InMn in P6/mmm, +1% strain applied along the [11-20] axis | SevenNet-0 (machine-learned potential) | strain energy 0.536 meV atom⁻¹ | uniaxial stress (tension positive) 0.868 GPa
Pd$_{3}$Mg$_{2}$Sb in P-3m1, +2.4% biaxial strain parallel to (0001), zero out-of-plane strain | PET-MAD-S 1.6 (machine-learned potential) | strain energy 12.62 meV atom⁻¹ | average of the two in-plane principal stresses (tension taken as positive) 4.771 GPa
Bi$_{2}$OS$_{2}$ in Ibam, sheared by +1.5% between the [100] and [001] axes | PBEsol | strain energy 0.314 meV atom⁻¹ | stress in shear 0.318 GPa
rutile TiO$_{2}$, sheared by +1.8% between the [110] and [001] axes | GFN1-xTB (tight binding) | strain energy 0.964 meV atom⁻¹ | stress in shear 1.848 GPa
chalcopyrite CuBSe$_{2}$, (100)-plane biaxial strain: -4.5% | vdW-DF-cx | strain energy 30.17 meV atom⁻¹ | average of the two in-plane principal stresses (tension taken as positive) -6.211 GPa
Si$_{5}$C$_{3}$Ge$_{2}$ in I-4m2, +1.6% biaxial strain parallel to (001), zero out-of-plane strain | PET-OMAD-S (machine-learned potential) | strain energy 5.916 meV atom⁻¹ | average of the two in-plane principal stresses (tension taken as positive) 4.165 GPa
CrSiTe$_{3}$ in R-3, +2.4% strain applied along the [1-100] axis | PET-OMat-S+D3(BJ) (machine-learned potential) | strain energy 3.640 meV atom⁻¹ | uniaxial stress (tension positive) 1.922 GPa
Ge$_{5}$Si in P3m1, uniaxially strained by +1.6% along [0001], zero transverse strain | PBEsol | strain energy 2.742 meV atom⁻¹ | uniaxial stress (tension positive) 2.442 GPa
Zn$_{3}$Be$_{2}$Se$_{4}$Te in R3m, -3% biaxial strain parallel to (11-20), zero out-of-plane strain | SevenNet-0+D3(BJ) (machine-learned potential) | strain energy 19.08 meV atom⁻¹ | average of the two in-plane principal stresses (tension taken as positive) -5.013 GPa
Sr2GeO4 in I4/mmm, +1.5% biaxial strain in the (001) plane | rigid-ion Morse (force field) | strain energy 3.530 meV atom⁻¹ | average of the two in-plane principal stresses (tension taken as positive) 2.760 GPa
ordered CdSn$_{0.5}$Ge$_{0.5}$P$_{2}$ in I-4, (100)-plane biaxial strain: +1.2% | r2SCAN | strain energy 2.054 meV atom⁻¹ | average of the two in-plane principal stresses (tension taken as positive) 1.128 GPa
Zn$_{2}$CdSeTe$_{2}$ in P2, +2.4% strain applied along the [010] axis | Stillinger-Weber (force field) (remark: doubtful: it relaxed to a cell whose proportions differ from the given one's by over 8%) | strain energy 2.657 meV atom⁻¹ | uniaxial stress (tension positive) 1.342 GPa
InSc$_{2}$N$_{3}$ in Immm, +3% strain applied along the [100] axis | PET-OMAD-S (machine-learned potential) | strain energy 10.26 meV atom⁻¹ | uniaxial stress (tension positive) 9.301 GPa
Cu$_{3}$BaO$_{4}$ in Cmmm, uniaxially strained by +4.5% along [001], zero transverse strain | CHGNet 0.3.0 (machine-learned potential) | strain energy 4.087 meV atom⁻¹ | uniaxial stress (tension positive) 1.930 GPa
TiSnO$_{3}$ in P2$_{1}$/m, +2.4% biaxial strain parallel to (010), zero out-of-plane strain | r2SCAN+rVV10 | strain energy 4.504 meV atom⁻¹ | average of the two in-plane principal stresses (tension taken as positive) 1.968 GPa
wurtzite AlN in P63mc, +0.75% shear strain between [0001] and [1-100] | PBEsol | strain energy 0.203 meV atom⁻¹ | stress in shear 0.837 GPa
Al$_{2}$GeS in I-42d, -1.5% biaxial strain parallel to (110), zero out-of-plane strain | SG4 | strain energy 5.323 meV atom⁻¹ | average of the two in-plane principal stresses (tension taken as positive) -2.615 GPa
ordered Ge$_{0.5}$Si$_{2.5}$N$_{4}$ in F-43m, uniaxially strained by +1.6% along [111], zero transverse strain | GAM | strain energy 4.157 meV atom⁻¹ | uniaxial stress (tension positive) 10.37 GPa
ordered Sn$_{0.1}$Ge$_{0.3}$Si$_{0.6}$ in Imm2, +3% biaxial strain parallel to (100), zero out-of-plane strain | PET-MAD-S 1.6 (machine-learned potential) | strain energy 21.74 meV atom⁻¹ | average of the two in-plane principal stresses (tension taken as positive) 4.884 GPa
Zr3TiO8 in P-43m, +1.6% biaxial strain in the (001) plane | AM05 | strain energy 6.669 meV atom⁻¹ | average of the two in-plane principal stresses (tension taken as positive) 6.351 GPa
Al$_{2}$Y in P6/mmm, +2% biaxial strain parallel to (0001), zero out-of-plane strain | LDA (remark: doubtful) | strain energy 10.79 meV atom⁻¹
K$_{4}$H$_{2}$ClBr in P2/m, +3% biaxial strain parallel to (001), zero out-of-plane strain | PBEsol | strain energy 4.881 meV atom⁻¹ | average of the two in-plane principal stresses (tension taken as positive) 0.885 GPa
alpha′-FeCo, (110)-plane biaxial strain: -1.2% | MACE-MPA-0 (machine-learned potential) | strain energy 4.633 meV atom⁻¹ | average of the two in-plane principal stresses (tension taken as positive) -5.422 GPa
SnZrHfS$_{6}$ in Cm, (001)-plane biaxial strain: +1% | vdW-DF3-opt1 | strain energy 2.011 meV atom⁻¹ | average of the two in-plane principal stresses (tension taken as positive) 1.446 GPa